Simulation summary

r²SCAN predicts that SrInVO<sub>4</sub> (Pnma) has a net magnetic moment of 0.29 μB/atom.
r²SCAN gives Rb<sub>6</sub>Cr<sub>2</sub>O<sub>7</sub> (P2<sub>1</sub>/c) a net magnetic moment of 0.00 μB/atom.